crystal	space group	system	method	ionization potential [eV]
BaSrSeS	R3m	(10-14) surface, ending in BaSrSeS over BaSrSeS, from the bulk band edges	r2SCAN+rVV10	4.65